Calculated properties

Compound	Symmetry	Case	Method	Remark	Result
4H-CSi	P6_3mc	pair made of a Mg-on-Si substitution and a Be-on-Si substitution (Mg_Si–Be_Si), hexagonal–hexagonal Si site pair, spin magnetic moment 1 μB at charge -1 and 0 μB at charge -2, in a higher-lying local minimum at charge -2	DD-r2SCAN	the spin is unsure; from an extrapolated curve; such barriers missed their lab check, and real ones can be far lower	classical capture barrier from the configuration-coordinate curves (electron capture at charge -1) 1.73 eV; classical capture barrier from the configuration-coordinate curves (hole capture at charge -2) 0.81 eV
rutile TiO2	P42/mnm	Tc on Ti's site, net spin 3 μB at charge -2 and 4 μB at charge -3	HISS	a lower electronic state was found; the carrier changes its orbital on the way; depends on the cell's size; the host also self-traps holes; from an extrapolated curve; such barriers missed their lab check, and real ones can be far lower	classical capture barrier from the configuration-coordinate curves (hole capture at charge -3) 1.09 eV
monoclinic HfO2	P21/c	Sn on Hf's site next to interstitial H, net spin 0 μB at charge +1 and 1 μB at charge 0	r²SCAN	one charge is never the lowest (negative U); the host also self-traps holes; such barriers missed their lab check, and real ones can be far lower	classical capture barrier from the configuration-coordinate curves (hole capture at charge 0) 1.37 eV
beta-Ga2O3	C2/m	pair made of interstitial H and a Ga vacancy defect (H_i–v_Ga), gallium site having 4 oxygen neighbours, mean distance 1.84 Å, excess of spin-up over spin-down worth 2 μB at charge +2 and 1 μB at charge +1	HISS	the same atoms are lower as another defect; the carrier changes its orbital on the way; one vibration describes it poorly; the host also self-traps holes; from an extrapolated curve; such barriers missed their lab check, and real ones can be far lower	classical capture barrier from the configuration-coordinate curves (hole capture at charge +1) 0.03 eV
low quartz (O2Si)	-	pair made of a Si vacancy defect and a P-on-Si substitution (v_Si–P_Si), spin-polarized, total moment 2 μB at charge state +1 and 1 μB at charge state 0	HISS	one vibration describes it poorly; such barriers missed their lab check, and real ones can be far lower	classical capture barrier from the configuration-coordinate curves (electron capture at charge +1) 0.80 eV; Marcus capture barrier (electron capture at charge +1) 0.36 eV; Marcus capture barrier (hole capture at charge 0) 0.02 eV
AsGa	-	pair made of a Ga vacancy defect and a Be-on-Ga substitution (v_Ga–Be_Ga), spin-polarized, total moment 2 μB at charge state -2 and 1 μB at charge state -3	HSE06	the pair isn't bound at some charges; from an extrapolated curve; such barriers missed their lab check, and real ones can be far lower	classical capture barrier from the configuration-coordinate curves (electron capture at charge -2) 0.20 eV
alpha-Al2O3	R-3c	interstitial Ta, net spin 1 μB at charge 0 and 2 μB at charge -1, in a metastable form at charge 0	r²SCAN	one charge is never the lowest (negative U); the spin is unsure; one vibration describes it poorly; from an extrapolated curve; such barriers missed their lab check, and real ones can be far lower	classical capture barrier from the configuration-coordinate curves (electron capture at charge 0) 0.57 eV; Marcus capture barrier (electron capture at charge 0) 0.31 eV; Marcus capture barrier (hole capture at charge -1) 2.05 eV
wurtzite AlN	P63mc	Ga on Al's site next to a vacancy of Al, net spin 3 μB at charge 0 and 2 μB at charge -1	r²SCAN	such barriers missed their lab check, and real ones can be far lower	classical capture barrier from the configuration-coordinate curves (hole capture at charge -1) 0.55 eV; Marcus capture barrier (hole capture at charge -1) 0.51 eV
Si	-	pair made of a substitutional Zn dopant and a substitutional Sn dopant (Zn_Si–Sn_Si), spin-polarized, total moment 1 μB at charge state -1 and 0 μB at charge state -2	HISS	such barriers missed their lab check, and real ones can be far lower	classical capture barrier from the configuration-coordinate curves (electron capture at charge -1) 0.03 eV; Marcus capture barrier (electron capture at charge -1) 0.03 eV; Marcus capture barrier (hole capture at charge -2) 1.42 eV
monoclinic ZrO2	P21/c	Ti on Zr's site, net spin 1 μB at charge -1 and 2 μB at charge -2	r²SCAN	one charge would lose its carrier to a band; from an extrapolated curve; such barriers missed their lab check, and real ones can be far lower	classical capture barrier from the configuration-coordinate curves (electron capture at charge -1) 0.17 eV; Marcus capture barrier (electron capture at charge -1) 0.18 eV
cassiterite (O2Sn)	-	Ni-on-Sn substitution (Ni_Sn), spin-polarized, total moment 3 μB at charge state -1 and 2 μB at charge state -2	r²SCAN	the spin is unsure; from an extrapolated curve; such barriers missed their lab check, and real ones can be far lower	classical capture barrier from the configuration-coordinate curves (hole capture at charge -2) 0.37 eV
bixbyite In2O3	-	pair made of an In vacancy defect and a Sn-on-In substitution (v_In–Sn_In), In sites: CN = 6 to O, d_avg = 2.18 Å, and CN = 6 to O, d_avg = 2.19 Å, M = 2 μB (q = +2), 1 μB (q = +1)	DD-r2SCAN	such barriers missed their lab check, and real ones can be far lower	classical capture barrier from the configuration-coordinate curves (electron capture at charge +2) 0.30 eV; Marcus capture barrier (electron capture at charge +2) 0.35 eV